Computed values

monoclinic Co2LaF7 (space group P21) by r²SCAN+U → largest atomic magnetic moment 2.65 Bohr magnetons, saturation magnetization 0.00 T, ferromagnetic stabilization energy relative to the lowest competing magnetic order -7 meV per magnetic atom
tetragonal WVNaI6 (space group P42/m) by r²SCAN+U+rVV10 → volume per atom 35 Å³/atom
cubic Ru2VB (space group Fm-3m) by r2SCAN meta-GGA → calculated energy band gap 0.0 eV
tetragonal Ge2SiS6 (space group P42/m) by r²SCAN+rVV10 → magnetization M 0.0 μ_B/atom
triclinic Cu2KCl4F (space group P-1) by r2SCAN meta-GGA → volume per atom 23 Å³/atom
infinite-layer CuCaO2 by r2SCAN meta-GGA → enthalpy of formation -2.0 eV/atom
Sc6MnNi (space group Pmc21) by r2SCAN meta-GGA → largest atomic magnetic moment 3.59 Bohr magnetons, saturation magnetization 0.00 T, magnitude of the spin polarization at the Fermi level 0.00 %, ferromagnetic stabilization energy relative to the lowest competing magnetic order -11 meV per magnetic atom
triclinic MnCo2SiO6 (space group P-1) by r²SCAN+U → enthalpy of formation -2.0 eV/atom
orthorhombic Ga5Ge2 (space group Pbca) by r2SCAN meta-GGA → volume per atom 24 Å³/atom
orthorhombic Ni4Ta3Sr3 (space group Pbcm) by r2SCAN meta-GGA (remark: the magnetic order is undecided) → magnetization M 0.0 μ_B/atom
hexagonal PtCuS2 (space group P6222) by r²SCAN+rVV10 → magnetization M 0.0 μ_B/atom
orthorhombic GaZnCuS3 (space group C2221) by r2SCAN meta-GGA → volume per atom 19 Å³/atom
trigonal Sn2SrSb2As4 (space group P-3m1) by r2SCAN meta-GGA → theoretical density 5.88 g cm⁻³, cohesive energy (E_coh) 3.10 eV/atom, density of states at the Fermi level 0.047 per eV per atom
AlB2-type ScB2 (space group P6/mmm) by r2SCAN meta-GGA → theoretical density 3.67 g cm⁻³, energy relative to competing phases -463 meV per atom, cohesive energy (E_coh) 6.37 eV/atom, density of states at the Fermi level 0.28 per eV per atom; vs observed: density = 3.67 g/cm³ (hexagonal, theoretical density)
CuS2 (space group C2/m), metal: Na, role: cathode by r²SCAN+rVV10 → average voltage vs. Na down to 1.5 V 1.90 V, capacity for sodium uptake on discharge to 1.5 V 577 mAh/g, volume change on Na uptake down to 1.5 V 135 %
TaSiO4 (space group P1) by r2SCAN meta-GGA → enthalpy of formation -2.9 eV/atom
Ca2FeGeO6 (space group P21/c) by HSE06 hybrid DFT → calculated energy band gap 1.5 eV
Mn3Fe (space group R-3m), (0001) surface by r2SCAN meta-GGA → surface energy γ 2.1 J m-2
Hf2TaC2N (space group Immm) by r2SCAN meta-GGA → theoretical density 13.60 g cm⁻³, energy relative to competing phases 64 meV per atom, cohesive energy (E_coh) 8.01 eV/atom, density of states at the Fermi level 0.24 per eV per atom
tetragonal CrZn3N4 (space group I-42m) by r2SCAN meta-GGA → calculated energy band gap 0.8 eV
trigonal MoCrO3 (space group P-3) by r²SCAN+U → volume per atom 11 Å³/atom
Cs5InTe4 (space group I-42m) by r²SCAN+rVV10 → enthalpy of formation -1.0 eV/atom
trigonal Bi3Tl4Li8Sb (space group P-3m1) by r²SCAN+rVV10 → magnetization M 0.0 μ_B/atom
tetragonal W6Ge (space group P4/nmm) by r2SCAN meta-GGA → volume per atom 16 Å³/atom
rhombohedral MgB2N2 (space group R-3m) by HSE06 hybrid DFT → calculated Eg (direct) 5.58 eV
cubic Fe7Ge(311) (space group Fm-3m) by r²SCAN+rVV10 → surface energy γ 2.5 J m-2
FeHf2ZrN5 (space group Cm) by r2SCAN meta-GGA → theoretical density 8.93 g cm⁻³, energy relative to competing phases 28 meV per atom, cohesive energy (E_coh) 6.67 eV/atom, density of states at the Fermi level 0.04 per eV per atom
tetragonal InSc3N4 (space group P4/nmm) by r2SCAN meta-GGA → enthalpy of formation -1.6 eV/atom
Rb2K2ZrPo4 (space group Pnma) by r2SCAN meta-GGA → volume per atom 46 Å³/atom
orthorhombic Ga2MoB (space group Pmmm) by r2SCAN meta-GGA → calculated energy band gap 0.0 eV
hexagonal ScCuSrF6 (space group P-62m) by r2SCAN meta-GGA → calculated energy band gap 1.0 eV
trigonal NiGeWO6 (space group P3c1) by r²SCAN+U → theoretical density 6.68 g cm⁻³, energy relative to competing phases 232 meV per atom